First-principles data

Calculations on Na2SiMoN4 in I-4 with HSE06 yield an a of 5.169 Å, a lattice parameter c of 8.080 Å, a crystal density of 3.478 g/cc, a mean nearest-neighbour distance of 1.936 Å, a shortest Mo–X distance (X in the first shell) of 1.835 Å and a longest Mo bond length in the first coordination shell of 1.835 Å. Calculations on Ni3IrZr2Si4 in P-4m2 (under biaxial strain of +0.5% in the (001) plane) with r2SCAN yield an a of 3.865 Å, a lattice parameter c of 9.378 Å, a crystal density of 7.860 g/cc, a mean nearest-neighbour distance of 2.389 Å, a shortest Zr–X distance (X in the first shell) of 2.945 Å and a longest Zr bond length in the first coordination shell of 3.385 Å.